Simulation summary

compound; symmetry; case; functional; remark; E_vac − E_CBM [eV]
InGa2P3; C2; (100) surface, 5.9 Å film; HSE06; -; 4.45
orthorhombic Al1 In2 Sb3; #44; (0 1 0)-oriented surface, film thickness 20.3 Å; PBEsol; -; 3.96
orthorhombic barium trisulfide; #41; (1 0 0)-oriented surface, film thickness 10.3 Å; r2SCAN+SOC; -; 3.04
SnGe3Se3Te; R3m; (11-20) surface, 8.1 Å film; HSE06; -; 3.91
monoclinic Ag1 La2 O1 P2; #12; (1 1 0)-oriented surface, film thickness 8.0 Å; r2SCAN+D3(BJ); -; 2.36
rhombohedral Bi1 Cl6 Li2 Rb1; #148; (11-20)-oriented surface, film thickness 6.6 Å; HISS; doubtful: the cells may differ in a second way, such as a distortion that only some of them made, so their differences needn't come from the stated change; 3.11
tetragonal Ag1 C2 K1; #123; (1 1 0)-oriented surface, film thickness 14.9 Å; HSE06; -; 2.46
BZrN2Cl; I-4m2; (100) surface, 5.9 Å film; LDA; -; 4.71
W2Mo3Se10; -; Te substituting for Se (site 2 of 5) in a sheet, 1 in 20; HISS; doubtful; 3.68
antiferroelectric potassium cyanide; -; (0 0 1)-oriented surface, film thickness 5.3 Å; MVS; -; 0.34
trigonal At3 Cs1 K2; #164; (10-10)-oriented surface, film thickness 13.5 Å; r²SCAN; -; 1.89
tetragonal potassium monouranate; #139; (0 0 1)-oriented surface, film thickness 19.8 Å; HSE06; -; 0.85
tetragonal Ag2 Cl3 Na1; #139; (1 0 0)-oriented surface, film thickness 9.7 Å; HISS; -; 3.08
rhombohedral H1 Nb1 Po2; #160; 2D sheet, 3-layer stack; HSE06+D3; -; 3.35
trigonal Cl6 Mn1 Tl1 V1; #149; (11-20)-oriented surface, film thickness 6.3 Å; r²SCAN; -; 5.15
monoclinic tribarium tungstate; #12; (0 1 0)-oriented surface, film thickness 12.1 Å; PBEsol; -; 1.96
monoclinic Mo3 S2 Se8 W2; #8; 2D sheet, 1 layer thick; r2SCAN+D3(BJ)-ATM; -; 3.93
Ag2HgGeS3Te; Cm; (010) surface, 4.0 Å film; PBEsol; -; 4.13
monoclinic lead hafnium oxide; #11; (0 1 0)-oriented surface, film thickness 10.3 Å; PBEsol; -; 2.46
rhombohedral Pb1 Sn1 Te2; #160; (11-20)-oriented surface, film thickness 4.4 Å; PBEsol; -; 4.02
trigonal Ba1 Ga1 Ge1 H1; #156; (11-20)-oriented surface, film thickness 6.5 Å; LDA; -; 3.56
orthorhombic Bi1 In2 Ir1 O8; #65; (0 1 0)-oriented surface, film thickness 10.4 Å; r2SCAN+rVV10; not the ground state; 6.34
monoclinic Ga3 In1 N2 Sb2; #8; (0 1 0)-oriented surface, film thickness 9.5 Å; HSE06; -; 4.00
trigonal Ga1 I1 O6 Pb1; #149; (11-20)-oriented surface, film thickness 5.2 Å; r²SCAN; -; 4.17